Calculations on the (010) surface of AgSbS2 [P2/c] (11.4 Å film) with DFT (r2SCAN) yield an ionization potential of 4.65 eV.
With DFT (r2SCAN), we obtain for a (100)-oriented Rb₂NiSb₂ surface [Cmcm, #63] (14.7 Å film) an ionization potential of 2.61 eV.
Calculations on a free-standing 2D crystal of Ca₂HgBr₆ [C2/m, #12] (4 layers) with TASK yield an ionization potential of 7.65 eV.
With DFT-PBEsol, we obtain for a (100)-oriented TiGeO₄ surface [I4̄m2, #119] (3.7 Å film) an ionization potential of 8.17 eV.
With hybrid DFT (HSE06), we obtain for the (010) surface of AgZnInTe3 [Cm] (6.7 Å film) an ionization potential of 5.59 eV.
With r2SCAN+D3(BJ), we obtain for a free-standing 2D crystal of BiIn₂SbTe₆ [Pm, #6] (1 layer) (remark: doubtful) an ionization potential of 5.11 eV.
With r2SCAN+D3(BJ), we obtain for a free-standing 2D crystal of Hf₂TiS₅Se [Cm, #8] (1 layer) an ionization potential of 6.29 eV.
With DFT (r2SCAN), we obtain for a (112̄0)-oriented LaPdAs surface [P6₃/mmc, #194] (6.5 Å film) an ionization potential of 3.67 eV.
With DFT (r2SCAN), we obtain for a (001) film of GeO2 (about 10 Å thick, with S for the outermost O) an ionization potential of 7.45 eV.
With N12, we obtain for a (110)-oriented ordered In₀.₅Al₀.₅P surface [I4̄2d, #122] (4.0 Å film) an ionization potential of 5.57 eV.
Calculations on the (100) surface of MgZrTiO5 [C2/m] (10.0 Å film) with LAK yield an ionization potential of 7.56 eV.
Calculations on the (10-10) surface of CsVMo2O8 [P-3m1] (14.7 Å film) with DFT-PBEsol yield an ionization potential of 4.16 eV.